{"compound": "vacancy-compensated Ba-doped Pca2₁ HfO2, Ba on 6.25% of cation sites and vacancies on 3.12% of O sites", "system": "(001) film with εxx = εyy = +2% in the film plane, one Hf30Ba2O62 SQS supercell, homogeneous reversal via space group Pbcm, O atoms traversing the cation planes", "method": "DFT (LDA)", "remark": "not checked against measurements", "ΔEsw (switching barrier) [meV per formula unit]": 135.3, "energy of the switched state referenced to the as-built state, dopants staying on the same sites [meV per formula unit]": 0.0, "½ΔP on switching, c-axis component [μC/cm²]": 63.2}
{"compound": "titanium-doped HfO2 in the polar Pca2_1 phase, Ti on 12.5% of cation sites", "system": "(001) film with εxx = εyy = 0% in the film plane, one Hf28Ti4O64 SQS supercell, homogeneous reversal via space group Pbcm, O atoms traversing the cation planes", "method": "DFT (LDA)", "remark": "not checked against measurements", "ΔEsw (switching barrier) [meV per formula unit]": 134.7, "energy of the switched state referenced to the as-built state, dopants staying on the same sites [meV per formula unit]": 0.0, "½ΔP on switching, c-axis component [μC/cm²]": 67.7}
{"compound": "wurtzite-type GaN with lithium substituted on 2.08% and silicon on 4.17% of the cation sites", "system": "zero pressure, single Ga45Si2LiN48 SQS realization, lowest switching path found with all atoms free to move independently, 48 f.u.", "method": "DFT-PBEsol", "remark": "not checked against measurements", "ΔEsw (switching barrier) [meV per formula unit]": 106.2}
{"compound": "wurtzite-type AlN with strontium substituted on 8.33% and hafnium on 8.33% of the cation sites", "system": "zero pressure, single Al40Sr4Hf4N48 SQS realization, lowest switching path found with all atoms free to move independently, 48 f.u.", "method": "HSE06 on r2SCAN+rVV10 geometries", "remark": "not checked against measurements", "ΔEsw (switching barrier) [meV per formula unit]": 71.8}
{"compound": "Al-doped ferroelectric orthorhombic ZrO2 (Pca2_1) with 12.5% of the cations substituted, the dopants clustered on neighboring sites and charge-compensating vacancies on 3.12% of the O sites", "system": "Zr28Al4O62 cell at zero stress, most favorable ferroelectric switching path found without constraints in 32 formula units", "method": "DFT (LDA)", "remark": "not checked against measurements", "ΔEsw (switching barrier) [meV per formula unit]": 32.0}
{"compound": "polar orthorhombic (Pca21) Hf0.5Zr0.5O2 with Ge on 3.12% of the cation sites and Ti on 3.12% of the cation sites", "system": "stress-free, one quasi-random Hf15Zr15GeTiO64 cell, lowest unconstrained path found for polarization reversal in 32 formula units", "method": "r2SCAN+rVV10", "remark": "not checked against measurements; may be too low; the saddle is unconfirmed", "ΔEsw (switching barrier) [meV per formula unit]": 25.7}
{"compound": "yttrium- and titanium-doped Pca2_1 HfO2 with the two dopants on 12.5% and 6.25% of the cation sites respectively and 3.12% of the O sites vacant for charge compensation", "system": "zero stress, one Hf26Y4Ti2O62 SQS supercell, coherent switching, oxygen moving across the cation planes, Pbcm pathway", "method": "DFT-r2SCAN", "remark": "not checked against measurements; the polar phase is strongly distorted", "ΔEsw (switching barrier) [meV per formula unit]": 159.2, "energy of the switched state referenced to the as-built state, dopants staying on the same sites [meV per formula unit]": 35.3, "½ΔP on switching, c-axis component [μC/cm²]": 71.1}
{"compound": "wurtzite GaN with In on 16.7% of the cation sites", "system": "(0001) film at -2% biaxial strain, one quasi-random Ga40In8N48 cell, lowest unconstrained path found for polarization reversal in 48 formula units", "method": "DFT-r2SCAN", "remark": "not checked against measurements", "ΔEsw (switching barrier) [meV per formula unit]": 121.5}
{"compound": "polar orthorhombic (Pca21) HfO2 with La on 6.25% of the cation sites and V on 6.25% of the cation sites", "system": "zero stress, one Hf28La2V2O64 SQS supercell, coherent switching, oxygen moving across the cation planes, Pbcm pathway", "method": "DFT (LDA)", "remark": "not checked against measurements", "ΔEsw (switching barrier) [meV per formula unit]": 121.9, "energy of the switched state referenced to the as-built state, dopants staying on the same sites [meV per formula unit]": 11.7, "½ΔP on switching, c-axis component [μC/cm²]": 73.2}
{"compound": "polar orthorhombic ZrO2 (No. 29) with 3.12% of the anions replaced by N and 1.56% of the O sites vacant to balance charge", "system": "(111) film, in-plane strain +2% (biaxial), Zr32O61N2 cell, uniform P → −P with polar and spacer layers swapped", "method": "r2SCAN+rVV10", "remark": "not checked against measurements", "ΔEsw (switching barrier) [meV per formula unit]": 36.3, "energy of the switched state referenced to the as-built state, dopants staying on the same sites [meV per formula unit]": 26.1, "½ΔP on switching, c-axis component [μC/cm²]": 45.0, "spontaneous polarization along the film normal [μC/cm²]": 25.6}
{"compound": "wurtzite-type GaN with beryllium substituted on 4.17% and zirconium on 4.17% of the cation sites", "system": "zero pressure, single Ga44Be2Zr2N48 SQS realization, lowest switching path found with all atoms free to move independently, 48 f.u.", "method": "DFT (LDA)", "remark": "not checked against measurements", "ΔEsw (switching barrier) [meV per formula unit]": 113.7}
{"compound": "Hf-doped wurtzite ZnO with Hf on 2.08% of cation sites and charge-compensating vacancies on 2.08% of cation sites", "system": "zero pressure, single Zn46HfO48 SQS realization, lowest switching path found with all atoms free to move independently, 48 f.u.", "method": "DFT (LDA)", "remark": "not checked against measurements", "ΔEsw (switching barrier) [meV per formula unit]": 56.7}